Simulation summary

formula, symmetry, system, functional, strain normal to the (001) plane [%]
Pd1 Ta1, P4/nmm, "(001) biaxial strain, ε = -1.5%", DFT-r2SCAN, 1.946
Ca1 O6 Ru1 Sr2, I4/m, "(001) biaxial strain, ε = -1.6%", DFT-r2SCAN, 1.133
TiTa4Fe5, P4/mmm, +2.4% biaxial strain in the (001) plane, DFT-PBEsol, -2.336
Ba1 Cr1 S2, P4/nmm, "(001) biaxial strain, ε = -3%", DFT-PBEsol, 1.066
Cu2 Ir1 Mo4 Rh1, P4/mmm, "(001) biaxial strain, ε = -3%", DFT-r2SCAN, 2.967
Ge1 Pd2, P4/nmm, "(001) biaxial strain, ε = -2.4%", DFT-r2SCAN, 2.027
Ba1 O6 Pb1 Ta2, P4/mmm, "(001) biaxial strain, ε = +1%", DFT-r2SCAN, -0.610
N2 Ni1 O1 Sr3, P4/mmm, "(001) biaxial strain, ε = +1.5%", DFT-r2SCAN, -0.601
Cu2 O4 Zn1, I41/a, "(001) biaxial strain, ε = -1.2%", DFT-r2SCAN, 0.866
Cs2 O4 U1, I4/mmm, "(001) biaxial strain, ε = +1.5%", DFT-r2SCAN, -1.145
K2LaNb5O15, P4/mbm, -2.4% biaxial strain in the (001) plane, DFT-r2SCAN, 0.975
Bi2O3, P-421c, +1% biaxial strain in the (001) plane, DFT-r2SCAN, -0.320